Calculated properties

| crystal | case | functional | remark | minimum Cu–Cu bond length [Å] | d_max(Cu–Cu) [Å] | substrate–adsorbate bond distance d(Cu–Al) [Å] |
|---|---|---|---|---|---|---|
| clean (110) surface of copper | surface Cu atom (bonded to 7 Cu, and to Al of the adsorbate; level with the adsorbate-free surface's top heavy atom; one of 2 alike) beside the adsorbed product of the step AlMe3 → AlMe2* + Me*, coverage 0.93 per nm² | r²SCAN+rVV10 | the product may have lower forms | 2.46 | 2.58 | 2.61 |